With r2SCAN, we obtain for trigonal GeSi<sub>11</sub> [P3m1] a calculated largest energy gap near the Fermi level of 0.559 eV and a calculated E<sub>LUMO</sub> − E<sub>HOMO</sub> of 0.559 eV.
With LDA, we obtain for a neutral missing Ge atom (v<sub>Ge</sub>) in cubic germanium nitride [I-43d] (28-atom cell) a calculated largest energy gap near the Fermi level of 0.796 eV and a calculated E<sub>LUMO</sub> − E<sub>HOMO</sub> of 0.000 eV.